zinc-blende ZnS [F-43m], Ti on Zn's site, in its lowest form at each charge by DD-r2SCAN (remark: not checked against measurements) → trace of the relaxation volume tensor for q = +1, E_F at the VBM 8.7 Å^3, relaxation volume in charge state +1 with the Fermi level at the conduction band minimum 18.6 Å^3, lower bound over defect orientations of the formation energy change per unit tensile biaxial strain in the (001) plane, charge +1, Fermi level at VBM -42 meV/%, maximum dE_f/dε over defect orientations for biaxial tensile strain in the (001) plane, q = +1, E_F at the VBM -21 meV/%, lowest slope of formation energy vs. tensile strain among defect orientations, uniaxial stress along [110], charge +1, Fermi level at the valence band maximum -21 meV/%, maximum strain derivative of the defect formation energy over orientations, uniaxial tension along [110], charge state +1, Fermi level at the VBM -11 meV/%
gas-phase protolytic ligand exchange between GaF3 and CH3CH(CH3)OH forming Ga(CH3CH(CH3)O)F2 and HF by collision-limit rate theory on ωB97M-V//ωB97X-D3(BJ) (remark: this method missed its lab check on rates; no saddle was found, and the real rate may be far lower; the pair may be trapped as a complex) → upper bound on log10(reaction probability per collision) at 100 °C (high-pressure limit) -2.9, upper bound on log10(reaction probability per collision) at 200 °C (high-pressure limit) -2.6, upper bound on log10(reaction probability per collision) at 300 °C (high-pressure limit) -2.4, upper bound on log10(reaction probability per collision) at 400 °C (high-pressure limit) -2.3
gaseous SeHEt, name: ethylhydridoselenium by binary-encounter-Bethe (BEB) theory on G0W0 levels//ωB97X-D3(BJ) (remark: not checked against measurements) → 10 eV total electron ionisation (EI) cross-section 0.300 Å², 12 eV total electron ionisation (EI) cross-section 0.881 Å², 15 eV total electron ionisation (EI) cross-section 2.21 Å², 20 eV total electron ionisation (EI) cross-section 4.79 Å², 30 eV total electron ionisation (EI) cross-section 8.27 Å², 50 eV total electron ionisation (EI) cross-section 10.7 Å²
the transition state of the gas-phase ligand exchange Ir(acac)(cod) + AlCl3 → Ir(cod)Cl + Al(acac)Cl2, singlet path, step 1 of 2; acac: acetylacetonate, cod: 1,5-cyclooctadiene by ωB97X-D3(BJ) → interatomic distance R(Ir-O) for the bond cleaved during the reaction 2.10 Å, Ir-O Mayer bond order (bond broken by the reaction) 0.48, interatomic distance R(Al-Cl) for the bond cleaved during the reaction 2.17 Å, Al-Cl Mayer bond order (bond broken by the reaction) 0.95, Ir-Cl internuclear distance for the bond formed in going from reactants to products 2.61 Å, iridium-chlorine bond order from Mayer analysis for the bond that the reaction forms 0.27
grain-boundary diffusion of C in the fcc Cu Σ5 (001) twist boundary by RPBE (remark: the same calculation in r2SCAN missed its lab check) → interstitial C migration energy along [310] 0.60 eV
Mg3CdTe4 [P-43m, #215], oxygen at an interstitial site (O_i), an ordered alloy, with the pure elements as reservoirs by r2SCAN+rVV10 with HSE06 band edges (remark: a lower state may be missing; not checked against measurements) → E_form (E_F at midgap) -1.33 eV, defect charge state q (E_F at midgap) -2 e
reaction Hf(CH3)Cp2* → HfCp2* + CH3* on Si-terminated HfSi(210) (axes b < c < a) by rev-vdW-DF2 → breaking Hf-C bond distance at the TS 3.81 Å, abs(ν_imag) at the TS, rigid slab 42 1/cm, q_Bader(ads) at the TS -0.16 e, ΔE_ZPE‡ for the forward reaction -0.02 eV
the reactant complex of the gas-phase protolysis Ni(Me-amd)2 + N2H4 → Ni(Me-amd)(NH2NH) + HMe-amd, singlet; HMe-amd: N,N'-dimethylacetamidine, Me-amd: N,N'-dimethylacetamidinate by r2SCAN-D4//ωB97X-D3(BJ) (remark: not checked against measurements) → enthalpy relative to the separated reactants at 298 K -43.7 kJ mol⁻¹
monoclinic HfO2 [P21/c], interstitial Ir, charge +2, spin 1/2, about Ci symmetry, nucleus: Hf with 7 O at 2.04 to 2.23 Å, 7.03 Å from the atom with the most spin, mean of 2 alike by DD-PBE0 on HSE06 geometries (remark: hardly checked against measurements for such a metal; the isotropic part lacks core polarization) → ¹⁷⁷Hf Fermi contact hyperfine interaction 2.19 MHz, ¹⁷⁷Hf dipolar HFC A_dip (A∥ = A_iso + 2A_dip) 0.12 MHz
quartz-type GeO2, interstitial chlorine diffusion, path: the lowest for long-range travel along one line, charge +1 by r2SCAN (remark: not checked against measurements) → migration barrier at a hydrostatic volumetric strain of -1.5% 1.016 eV, migration barrier at a hydrostatic volumetric strain of +1.5% 0.937 eV, E_m at -2% biaxial (001) in-plane strain 1.072 eV, E_m at +2% biaxial (001) in-plane strain 0.884 eV, E_m under [100] uniaxial stress at -1% strain (most favourable orientation) 0.973 eV, E_m under [100] uniaxial stress at +1% strain (most favourable orientation) 0.927 eV
gaseous Pt(CO)3(SMe2), name: tricarbonyl(dimethyl sulfide)platinum by binary-encounter-Bethe (BEB) theory on Hartree-Fock orbitals with an ωB97M-V threshold (remark: not checked against measurements) → 8 eV total electron ionisation (EI) cross-section 0.00258 Å², 10 eV total electron ionisation (EI) cross-section 0.513 Å², 12 eV total electron ionisation (EI) cross-section 1.38 Å², 15 eV total electron ionisation (EI) cross-section 3.13 Å², 20 eV total electron ionisation (EI) cross-section 6.97 Å², 30 eV total electron ionisation (EI) cross-section 14.0 Å²
Mo2N [I41/amd, #141], molybdenum-site palladium (Pd_Mo) by PBEsol on r2SCAN geometries (remark: not checked against measurements; the host's order may not be its lowest; the perfect host can distort, which makes this less sure; may not be converged with the cell's size) → heat of solution of palladium (references: bulk Pd and bulk Mo) 0.86 eV
h-BN, vacancy on the boron sublattice (V_B), at the measured lattice, charge 0, spin 1/2, about C2v symmetry by HSE06 (remark: may be spin-contaminated) → spin population summed over all B atoms 0.02 electrons, spin population summed over all N atoms 0.98 electrons
single W adatom at an A step (with a square microfacet) of Rh(111) by transition-state theory on RPBE with PBEsol's prefactor (remark: the same calculation in r2SCAN+rVV10 missed its lab check on barriers; the adatom is metastable, as it's lower once it enters or rearranges the surface) → single-path rate of adatom descent at the step via the hopping mechanism at 25 °C 7.3e-10 s⁻¹, single-path rate of adatom descent at the step via the hopping mechanism at 100 °C 1.6e-05 s⁻¹, single-path rate of adatom descent at the step via the hopping mechanism at 250 °C 1.4 s⁻¹, single-path rate of adatom descent at the step via the hopping mechanism at 400 °C 780 s⁻¹
gas-phase reaction Sn(C5Me5)2 → Sn(C5Me5) + C5Me5 by a collision-limit estimate on r2SCAN-D4//PBE0-D3(BJ) (remark: not checked against measurements) → log10 of the upper-bound first-order rate constant (s⁻¹) in the high-pressure limit at 200 °C -4.0, log10 of the upper-bound first-order rate constant (s⁻¹) in the high-pressure limit at 300 °C 0.2, log10 of the upper-bound first-order rate constant (s⁻¹) in the high-pressure limit at 400 °C 3.1
CH3CH2I adsorbed on I-precovered Ir(111) with 4.8 I atoms per nm², 1.03 nm² cell by optB88-vdW//rev-vdW-DF2 (remark: the same calculation in rev-vdW-DF2 missed its lab check on clean surfaces) → binding energy to the surface (negative if bound) -0.68 eV, ΔΔE_ads vs. clean surface (positive = weaker binding) 0.45 eV
α-cristobalite SiO2(101) with a single-silanol surface concentration of 4.9 × 10¹⁴ cm⁻², reaction O-SiH3* + OH → O-SiH2* + H2O (hydrogen abstraction by a radical; following O-H* + SiH3(NiPr2) → O-SiH3* + HNiPr2; the grafted Si is bonded to one O of the surface), 1.63 nm² cell by r2SCAN+rVV10 → Δμ_⊥ per cell after the step vs. the surface before it (positive outward, any gas product removed) -0.05 e Å
MgZnSe2 [P-4m2, #115], magnesium-site niobium (Nb_Mg), an ordered alloy by HSE06 (remark: less sure for a partly filled d or f shell; a charge may not be stable; the host's gap may be too narrow) → trap level E_t − E_v (+2/+3) 0.14 eV, trap depth E_c − E_t (+2/+3) 2.80 eV
gaseous SiH2(OH2), name: aquadihydridosilicon by binary-encounter-Bethe (BEB) theory on G0W0 levels//ωB97X-D3(BJ) (remark: not checked against measurements) → electron impact energy at maximum σ_ion 59 eV
4H-SiC (P63mc) with Cd on 6.25% of the Si sites (3.0×10²¹ cm⁻³), periodic array of neutral dopants, site beside 4 C (hexagonal), at the undoped r2SCAN lattice, site symmetry 3m, no spin-orbit coupling by HSE06 on r2SCAN geometries (remark: not checked against measurements; another form is close in energy, and other methods may prefer it; the conduction band edge is ill-defined) → doping-induced shift of the lowest level of the split conduction band edge (minority spin) -0.007 eV, spectral wt. (lowest CB-edge sublevel, minority spin) 21 %, shift due to doping of the second-lowest minority-spin level arising from the splitting of the conduction band minimum (CBM) 0.190 eV, minority-spin spectral weight of the second-lowest level of the split conduction band edge 24 %, minority-spin doping-induced shift of the third-lowest split conduction band edge level 0.559 eV, w_3 of the split conduction band minimum (minority spin) 33 %
wurtzite AlN [P63mc, #186], boron–yttrium complex (B_Al–Y_Al), charge -1, spin 1/2, about Cs symmetry, nucleus: Al with 4 N at 1.88 to 1.92 Å and 1 B at 2.39 Å, 2.39 Å from the atom with the most spin, mean of 2 alike by DD-PBE0 on HSE06 geometries (remark: the isotropic part lacks core polarization) → ²⁷Al Fermi contact coupling A_iso -8.42 MHz, axial part b of the aluminum-27 hyperfine interaction (A∥ = A_iso + 2b) 7.68 MHz
amorphous indium gallium zinc oxide with an atomic ratio of In:Ga:Zn = 1:1:2, O atom (bonded to 1 Ga and 2 Zn; 2.87 Å from the defect) at an O vacancy holding one H (charge -1; as H on metal; the missing O was bonded to 1 Ga and 2 Zn; nearest metals Zn at 1.6 Å, Ga at 1.7 Å, Zn at 2.1 Å, Zn at 3.2 Å and Ga at 3.3 Å) by r2SCAN (remark: such values missed their lab check; a learned potential made the glass; it may ionize in a larger cell; metals trap two of the electrons, and in HSE06 such forms are almost never as stable as charge +1) → ¹⁷O C_Q 3.89 MHz, asymmetry parameter η of the electric field gradient tensor 0.51
amorphous In-Ga oxide (In:Ga = 1:2), O atom (bonded to 1 In and 2 Ga; to 3 Ga without the defect; 1.67 Å from the defect) at an O vacancy with two H 3.5 and 4.1 Å away (charge 0; as two H on metals; the missing O was bonded to 1 In and 2 Ga; the metals nearest to the vacant site are Ga at 2.0 Å, In at 2.0 Å, Ga at 2.3 Å, In at 3.0 Å and In at 3.5 Å) by HSE06 on r2SCAN geometries (remark: such values missed their lab check; a learned potential made the glass) → ¹⁷O C_Q 6.85 MHz
the aqueous equilibrium [Ti(C5H7O2)(OH)3(H2O)] + C5H8O2 ⇌ [TiO(C5H7O2)2(H2O)] + 2 H2O, ligand, in any protonation state: acetylacetonate by ωB97M-V/C-PCM//B3LYP-D4 with no outer waters (remark: not checked against measurements, and ωB97M-V/SMD's mean absolute error on binding constants is 9.3 log units) → log10(K_eq) at T = 25 °C 2.6
a regular Hf-O bond near the interface of HfO2 on Ge(001), 1.8 Å into the amorphous HfO2 from interface 1, the upper (001) face of Ge against HfO2, total charge 0, reaction: among the atoms of Hf-O + H2O, a step that breaks Ge-Ge, O-Hf, O-Hf, Hf-O and O-H and forms Ge-O, Hf-O, Hf-O and O-H by r2SCAN (remark: one path at one site in one model; a more direct path may be much lower; an end point may not be fully relaxed; the path dips below its start; not checked against measurements) → ΔE‡ (forward) 1.53 eV
NbN [Fm-3m], in shear on (111) along [-1-12], other stresses relaxed by r2SCAN (remark: in r2SCAN the structure is unstable, or nearly so, even before it's strained) → volumetric strain at a shear strain of 35% 5.2 %
amorphous indium-gallium oxide (2:1 In:Ga), In atom (bonded to 5 O; to 6 O without the defect; 2.39 Å from the defect) at an O vacancy (charge 0; the missing O was bonded to 2 In and 1 Ga; nearest metals Ga at 1.5 Å, In at 1.9 Å, In at 2.4 Å, In at 3.2 Å and Ga at 3.3 Å) by r2SCAN (remark: such values missed their lab check, which had only other elements; a learned potential made the glass) → ¹¹⁵In C_Q 159 MHz, asymmetry parameter η of the electric field gradient tensor 0.53
third transition state in the aqueous cleavage of the Si-Sb bond of SiH2(OH)-SbH2 (a cluster model of antimony-doped silicon) by water (helped by NH3), 3 further explicit waters, etchant at 1 mol/L, associative path; at this point: H transfer by ωB97M-V/SMD//B3LYP-D4 → q_IAO(central Si) 1.35 e, intrinsic atomic orbital (IAO) charge of the departing antimony -0.20 e
amorphous indium gallium zinc oxide with an atomic ratio of In:Ga:Zn = 3:1:2, O atom (bonded to 2 In, 1 Ga and 1 Zn; 3.07 Å from the defect) at an O vacancy with one H 2.1 Å away (charge -1; as H on metal; the missing O was bonded to 3 In; the metals nearest to the vacant site are In at 1.8 Å, In at 2.1 Å, In at 2.5 Å, In at 3.7 Å and In at 3.7 Å) by r2SCAN (remark: not checked against measurements; a learned potential made the glass; the structure isn't a minimum in HSE06; it may ionize in a larger cell; metals trap two of the electrons, and in HSE06 such forms are almost never as stable as charge +1; without the cell's charged background, about 0.2 eV higher per unit of positive charge; with the core hole its sign may differ) → initial-state chemical shift of the O 1s binding energy from its mean in the defect-free film 0.01 eV, O 1s binding energy shift without final-state effects, relative to the same atom in the absence of the defect -0.02 eV
otherwise clean InSb(110), reaction H2(g) + CH3* → H* + CH4(g) (exchange with a surface group; the molecule's H atom bonds to the surface group's C atom, and the rest of the molecule stays on the surface) at a surface In atom, a neighbouring Sb bears H, 1.80 nm² cell by transition-state theory on r2SCAN+rVV10 (remark: not checked against measurements) → log10 of the reaction rate per free site in s⁻¹ from the gas at 1 Torr and 300 °C -7.8, log10 of the reaction rate per free site in s⁻¹ from the gas at 1 Torr and 400 °C -6.2, log10 of the reaction rate per free site in s⁻¹ from the gas at 1 Torr and 500 °C -5.0
Co(CO)3(NO)* on Co/Si-terminated CoSi2(110) by rev-vdW-DF2 (remark: this method missed its lab check; a bond is so stretched that an adsorbate may be little more than its pieces; a ligand is bound by another atom than usual) → binding energy to the surface (negative if bound) -2.38 eV, E_f [Co(s)/CH4(g)/H2O(g)/NH3(g)/H2(g) references] 6.22 eV
O-site F dopant in amorphous InGaZnO (In/Ga/Zn = 2/1/1), at an O site originally bonded to In at 2.10 Å, In at 2.17 Å, In at 2.19 Å, In at 2.38 Å by HISS (remark: a learned potential made the glass; not checked against measurements; one site in one model) → Fermi level, counted upwards from the conduction band minimum, at which the ion takes two electrons and parts into a neutral O vacancy and a distant ion (charge +1) 0.27 eV